r2SCAN+rVV10 gives a surface Al atom (bonded to 11 Al, and to Zn of the adsorbate; 2.3 Å below the adsorbate-free surface's top heavy atom; one of 2 alike) beside the adsorbed product of the step ZnEt* → Zn* + Et* (earlier: ZnEt2 dissociates at its bond to Et) on pristine Al(111) (adsorbate coverage of 0.91 per nm²) (remark: the product may have lower forms) a min. Al-Al bond distance of 2.79 Å, a longest Al–Al bond of 2.87 Å and a bond length between surface Al and adsorbate Zn of 2.67 Å.